transition-state theory on r2SCAN+rVV10 predicts that the reaction Si-N + H2 → Si-H + H-N of one molecule with one Si-N bond in a-Hf2Si2O5N2 (at one 1.68 Å bond picked as typical, with the attacked Si bonded to 2 O and 2 N, and the leaving N to 2 Si and 1 Hf at angles of 126° and 134° to the bond) (remark: not checked against measurements; a learned potential made the glass; the attacked bond doesn't fully break; a higher saddle may lie on the way; no tunnelling or back reaction) has a log10 of the pre-exponential factor in s⁻¹ at 25 °C, including the zero-point contribution of 12.3, a log10 of the pre-exponential factor in s⁻¹ at 400 °C, including the zero-point contribution of 11.9 and a log10 of the pre-exponential factor in s⁻¹ at 900 °C, including the zero-point contribution of 11.7.